According to r2SCAN, CaPdZnGe$_{2}$ (I$\bar{4}$m2, #119) has a cell volume per atom of 18.6 Å^3/atom.